Computed values

DFT-r2SCAN predicts that Pt₅Pd₆Hf (Immm) has a mean Bader atomic volume of hafnium of 11.6 Å3, a mean Bader atomic volume of palladium of 14.7 Å3 and a mean Bader atomic volume of platinum of 17.0 Å3.
DFT-r2SCAN predicts that In₄PdSc₅ (P4/mmm) has a mean Bader atomic volume of scandium of 13.1 Å3, a mean Bader atomic volume of palladium of 25.5 Å3 and a mean Bader atomic volume of indium of 30.9 Å3.
DFT-r2SCAN predicts that CmCl3 (P63/m) has an average Bader volume of Cm of 18.2 Å3 and a mean Bader atomic volume of chlorine of 26.3 Å3.
DFT-r2SCAN gives MgCu₆S₆ (R3̄m) a mean Bader atomic volume of copper of 13.0 Å3, a mean Bader atomic volume of magnesium of 5.8 Å3 and a mean Bader atomic volume of sulfur of 21.8 Å3.
DFT-r2SCAN gives Rh₂CaB₂N (I4/mmm) a mean Bader atomic volume of calcium of 12.2 Å3, a mean Bader atomic volume of rhodium of 17.1 Å3, a mean Bader atomic volume of boron of 5.5 Å3 and a mean Bader atomic volume of nitrogen of 14.8 Å3.
DFT-r2SCAN gives SrGa (Cmcm) a mean Bader atomic volume of strontium of 23.8 Å3 and a mean Bader atomic volume of gallium of 39.0 Å3.
DFT-r2SCAN predicts that Pd₁₂HfY₃ (P4/mmm) has a mean Bader atomic volume of yttrium of 13.2 Å3, a mean Bader atomic volume of hafnium of 12.5 Å3 and a mean Bader atomic volume of palladium of 18.1 Å3.
r2SCAN+rVV10 gives YbGeBr₄ (P2/m) a mean Bader atomic volume of ytterbium of 16.6 Å3, a mean Bader atomic volume of germanium of 18.0 Å3 and a mean Bader atomic volume of bromine of 36.7 Å3.
DFT-r2SCAN predicts that LiLuC₂N₄ (Pbcn) has a mean Bader atomic volume of lithium of 3.7 Å3, a mean Bader atomic volume of lutetium of 12.3 Å3, a mean Bader atomic volume of carbon of 6.6 Å3 and a mean Bader atomic volume of nitrogen of 17.7 Å3.
r2SCAN+rVV10 gives PtRb₂Cl₄F₂ (I4/mmm) a mean Bader atomic volume of rubidium of 26.5 Å3, a mean Bader atomic volume of platinum of 13.4 Å3, a mean Bader atomic volume of chlorine of 28.4 Å3 and a mean Bader atomic volume of fluorine of 17.5 Å3.
DFT-r2SCAN gives RhScP (P2₁/m) a mean Bader atomic volume of scandium of 10.2 Å3, a mean Bader atomic volume of rhodium of 17.5 Å3 and a mean Bader atomic volume of phosphorus of 17.6 Å3.
DFT-r2SCAN predicts that Pd₃RhMg₄ (R3̄m) has a mean Bader atomic volume of magnesium of 5.4 Å3, a mean Bader atomic volume of rhodium of 26.0 Å3 and a mean Bader atomic volume of palladium of 25.0 Å3.